First-principles data

Pca2_1 ZrO2 (101) slab in vacuum (8 cation layers), [001] polar axis, 1×2 in-plane cell, 3 F⁻ per 74 Å² cell added to the positive side, each paired with one F replacing O on the negative side
functional: r2SCAN+rVV10
remark: not checked against measurements; the bare film is only metastable
ionisation energy minus that of the adsorbate-free film (taken from the bulk valence band edge, mean of both sides): 0.62 eV